Calculations on an O atom (neighbours Ga at 1.94 Å (which has 4 O), Zn at 2.06 Å (5 O), In at 2.07 Å (6 O), In at 2.23 Å (5 O)) in amorphous In-Ga-Zn-O (In:Ga:Zn = 2:1:1) (defect-free, melt-quenched sample 4, broadened by 1 eV, energy scale aligned to the experimental peak of ZnO) with r²SCAN with half a core hole (remark: not checked against measurements; a learned potential made the glass) yield an O K-edge absorption cross section at the 1st of 3 peaks of 0.83 Mb, a X-ray absorption cross-section σ at the 2nd of 3 O K-edge peaks of 0.91 Mb and an O K-edge absorption cross section at the 3rd of 3 peaks of 1.19 Mb.
Calculations on C2_ads → 2 C_ads on NbSi2(10-12) (Si-term.) with r²SCAN+rVV10//rev-vdW-DF2 (remark: not checked against measurements) yield a reaction energy for separately adsorbed reactants and products of 0.39 eV.
Calculations on the gas-phase dissociative ionization e⁻ + LaMeCl2 → LaCl2⁺ + CH3 + 2 e⁻ with B2GP-PLYP-D3(BJ)//ωB97X-D3(BJ) (remark: not checked against measurements) yield a thermochemical threshold at 0 K of 8.61 eV.
With r²SCAN, we obtain for an In atom (bonded to 6 O at 2.09 to 2.39 Å) (the lower in coupling of 2 such) in non-crystalline In-Ga oxide of metal composition In:Ga = 3:1 (non-defective cell, melt-quench realization 2) (remark: such values missed their lab check, which had only other elements; a learned potential made the glass) a nuclear quadrupole interaction constant C_Q(¹¹⁵In) of -222 MHz and an EFG asymmetry parameter η of 0.32.